r2SCAN+U run on Na2CrCl4 (sodium chromium chloride) (No. 14) finished: net magnetic moment μ = 0.00 Bohr magnetons per atom